Formula; Space group; Method; ScCuSe2–ScCuS2 mixing energy (P3m1 endmembers as reference) [meV atom⁻¹]
Sc3Cu3SeS5; P31m; vdW-DF2; 0.338